formula  system  functional  remark  calculated harmonic O-H stretch frequency [cm⁻¹]  O-H bond length [angstrom]  Bader net charge on hydrogen [e]
interstitial H in amorphous In-Hf-Zn oxide (In:Hf:Zn = 3:1:2)  charge +1, as a hydroxyl whose O is bonded to In at 2.08 Å, In at 2.10 Å, with the next O 1.6 Å from H  r2SCAN meta-GGA  a learned potential made the glass; this method's wavenumbers just missed their lab check  2928  1.002  0.61
hydrogen interstitial defect in amorphous In-Sn-Zn oxide of metal composition In:Sn:Zn = 4:1:1  charge -1, as a hydroxyl whose O is bonded to Zn at 2.11 Å, In at 2.24 Å, In at 2.42 Å, with the next O 2.08 Å from H  r2SCAN meta-GGA  a learned potential made the glass; this method's wavenumbers just missed their lab check  3596  0.975  0.58